Q: What does r2SCAN+U give for RaMn3(PO4)3 (No. 74)?
A: The magnetisation μ_0M is 0.65 T.

Q: What does r2SCAN+rVV10 give for Ba2ZnSnN (No. 11)?
A: The magnetisation μ_0M is 0.029 T and the degree of spin polarisation at the Fermi energy is -64 %.